Simulation summary

| Compound | Case | Method | Remark | IP [eV] |
|---|---|---|---|---|
| MoSeTe | 2D sheet, two layers, parallel, Te over Se | r2SCAN | doubtful | 5.68 |
| InGaSeTe | sheet, two layers, parallel, Se over Ga | r²SCAN+rVV10 | doubtful | 5.00 |
| MoSSe | 2D sheet, two layers, parallel, S over Mo | HSE06 | doubtful | 4.90 |
| BiSbSe3 | sheet | HSE06 | doubtful | 5.99 |
| Ga2SeS | sheet, two layers, turned 180°, Se over S | r2SCAN | doubtful | 6.31 |
| Sb2Se2Te | sheet | PBE+D3(BJ) | doubtful | 4.91 |
| MoTe2 | 2D sheet, two layers, turned 180°, Te over Mo | LDA | - | 5.01 |
| GaSe | 2D sheet, two layers, parallel, Se over Ga | PBE+D3(BJ) | - | 5.46 |